crystal; symmetry; system; theory; computed Eg [eV]
FeSbCl; Pmn21; on the lattice of FeBiCl; DFT-PBEsol; 0.00